Calculated properties

Cu5S7Sn2 (space group C2), +2.4% (100) biaxial strain, out-of-plane dimension fixed / PBEsol / density of electronic states g(E) within roughly 0.4 eV on either side of the Fermi level: 0.391 states/eV per atom / E(ε) − E(0): 11.10 meV/atom / average of the two in-plane principal stresses (tension taken as positive): 3.849 GPa
MoO5Sb (space group C2/c), P = 4 GPa / PBEsol / density of electronic states g(E) within roughly 0.4 eV on either side of the Fermi level: 0.154 states/eV per atom
AgAuCu3In (space group P-3m1), ordered P-3m1 structure with 100% unlike-atom pairs / PBEsol / density of electronic states g(E) within roughly 0.4 eV on either side of the Fermi level: 0.298 states/eV per atom / highest Γ-point phonon frequency of the simulation cell: 189.7 1/cm / energy relative to the ordered P3m1 structure: 4.324 meV/atom
Au2CoCuGe2 (space group Immm) / SOGGA / density of electronic states g(E) within roughly 0.4 eV on either side of the Fermi level: 0.618 states/eV per atom
AgAu2Ba4Bi (space group R3m), ordered R3m structure with 50% unlike-atom pairs / HSE12s / density of electronic states g(E) within roughly 0.4 eV on either side of the Fermi level: 0.545 states/eV per atom
Ga4V (space group Im-3m), at the lattice parameters of MnGa4 / PBEsol / density of electronic states g(E) within roughly 0.4 eV on either side of the Fermi level: 0.836 states/eV per atom / spin polarisation near the Fermi level: -14.15 % / largest single-site spin moment (m_max): 0.381 Bohr magnetons
CuTaNbSb3 (space group I212121) / r2SCAN-L / density of electronic states g(E) within roughly 0.4 eV on either side of the Fermi level: 0.559 states/eV per atom
CoAuInSb (space group Pmn21) / r²SCAN / density of electronic states g(E) within roughly 0.4 eV on either side of the Fermi level: 0.548 states/eV per atom
Sr8AuN4 (space group R-3m), +3.6% shear strain between [11-20] and [0001] / r²SCAN / density of electronic states g(E) within roughly 0.4 eV on either side of the Fermi level: 0.239 states/eV per atom / E(ε) − E(0): 1.016 meV/atom / shear stress: 0.303 GPa
Cr4Se8Ti (space group P-3m1) / mBEEF / density of electronic states g(E) within roughly 0.4 eV on either side of the Fermi level: 0.284 states/eV per atom / spin polarisation near the Fermi level: 43.20 % / largest single-site spin moment (m_max): 3.056 Bohr magnetons
AsLu8PS4 (space group Amm2) / vdW-DF-C09 / density of electronic states g(E) within roughly 0.4 eV on either side of the Fermi level: 0.510 states/eV per atom
Al5GaAs5Se (space group P1) / vdW-DF3-opt2 / density of electronic states g(E) within roughly 0.4 eV on either side of the Fermi level: 0.341 states/eV per atom
Ir10TaV (space group Imm2), biaxial ε_∥ = +3.6%, (001) plane / MVS / density of electronic states g(E) within roughly 0.4 eV on either side of the Fermi level: 0.882 states/eV per atom
Ag10AlCd (space group C2/m), biaxial ε_∥ = -0.75%, (010) plane / r²SCAN / density of electronic states g(E) within roughly 0.4 eV on either side of the Fermi level: 0.264 states/eV per atom / E(ε) − E(0): 0.870 meV/atom / average of the two in-plane principal stresses (tension taken as positive): -1.096 GPa
Pt3SSe9Sn2 (space group Cm) / rev-vdW-DF2 / density of electronic states g(E) within roughly 0.4 eV on either side of the Fermi level: 0.175 states/eV per atom
Hf6Zn4InPb (space group I4/mmm), +1% biaxial strain in the (001) plane / HSE06 / density of electronic states g(E) within roughly 0.4 eV on either side of the Fermi level: 0.561 states/eV per atom / E(ε) − E(0): 1.802 meV/atom / average of the two in-plane principal stresses (tension taken as positive): 1.479 GPa
Pb4Si3Sn5 (space group P3m1), +3% (11-20) biaxial strain, out-of-plane dimension fixed / r²SCAN / density of electronic states g(E) within roughly 0.4 eV on either side of the Fermi level: 0.232 states/eV per atom / average of the two in-plane principal stresses (tension taken as positive): 2.686 GPa
MoP2V (space group P-6m2) / v2-sregTM / density of electronic states g(E) within roughly 0.4 eV on either side of the Fermi level: 0.539 states/eV per atom
AuBa6Ni (space group P-31c), under +2.25% shear between [1-100] and [0001] / r²SCAN / density of electronic states g(E) within roughly 0.4 eV on either side of the Fermi level: 0.912 states/eV per atom / E(ε) − E(0): 0.529 meV/atom / shear stress: 0.148 GPa
Al8Cu3NiRu4 (space group Amm2), biaxial ε_∥ = -0.5%, (010) plane / BEEF-vdW / density of electronic states g(E) within roughly 0.4 eV on either side of the Fermi level: 0.347 states/eV per atom
Au6Bi3SbSn2 (space group Amm2), uniaxial strain ε = +1.6% along [001] / HSE06 / density of electronic states g(E) within roughly 0.4 eV on either side of the Fermi level: 0.344 states/eV per atom / E(ε) − E(0): 1.776 meV/atom / σ_uniaxial (tensile > 0): 1.501 GPa
Al11Ti5 (space group P4mm), uniaxial strain ε = +3.6% along [110] / WC / density of electronic states g(E) within roughly 0.4 eV on either side of the Fermi level: 0.497 states/eV per atom
AuBi2Ni9 (space group P4/mmm) / TM / density of electronic states g(E) within roughly 0.4 eV on either side of the Fermi level: 1.035 states/eV per atom / spin polarisation near the Fermi level: -24.73 % / largest single-site spin moment (m_max): 0.551 Bohr magnetons
Hf7Ni6 (space group R-3m), at the lattice parameters of Ti7Ni6 / r²SCAN / density of electronic states g(E) within roughly 0.4 eV on either side of the Fermi level: 0.797 states/eV per atom
HfZrW2C2N2 (space group C2/m) / r²SCAN / density of electronic states g(E) within roughly 0.4 eV on either side of the Fermi level: 0.401 states/eV per atom
cadmium tin phosphide (CdSnP2) (space group Amm2) / HSE06 / density of electronic states g(E) within roughly 0.4 eV on either side of the Fermi level: 0.065 states/eV per atom
V4O9 (space group Pnma), +1.5% uniaxial strain along [010] / LDA / density of electronic states g(E) within roughly 0.4 eV on either side of the Fermi level: 0.309 states/eV per atom / spin polarisation near the Fermi level: 38.27 % / largest single-site spin moment (m_max): 0.934 Bohr magnetons
NbZrW2C4 (space group Imma), Imma order with 46% unlike pairs / PBEsol / density of electronic states g(E) within roughly 0.4 eV on either side of the Fermi level: 0.351 states/eV per atom / energy relative to the ordered P2/m structure: -0.151 meV/atom
Au3Zn8 (space group C2/m) / mBEEF / density of electronic states g(E) within roughly 0.4 eV on either side of the Fermi level: 0.197 states/eV per atom
AlIn5P3Sb3 (space group Amm2) / PBEsol / density of electronic states g(E) within roughly 0.4 eV on either side of the Fermi level: 0.362 states/eV per atom / G_Hill: 21.65 GPa / Hill-averaged Young's modulus: 57.85 GPa / isotropic Poisson ratio (VRH): 0.336 / v_L (polycrystal): 3.753 km/s / v_t (polycrystal): 1.865 km/s
Ca2Ni11PdV2 (space group I4/mmm), P = 6 GPa / r²SCAN / density of electronic states g(E) within roughly 0.4 eV on either side of the Fermi level: 0.795 states/eV per atom
ZrRhP (space group Pnma) / r²SCAN / density of electronic states g(E) within roughly 0.4 eV on either side of the Fermi level: 0.231 states/eV per atom